Simulation summary

Cu₃Ni₃Sn₂ intermetallic [No. 6], +2.4% biaxial strain in the (010) plane; PET-MAD-S 1.6 (machine-learned potential); V/N 14 Å3/atom
Ti₂TaC (titanium tantalum carbide) [No. 194], at 15 GPa; hybrid DFT (HSE06); V/N 13 Å3/atom
In4BiS3 [I4/mmm], at 1.5 GPa; DFT (PBEsol); V/N 23 Å3/atom
Cu₃Ir₄ intermetallic [No. 139]; DFT (PBEsol); V/N 13 Å3/atom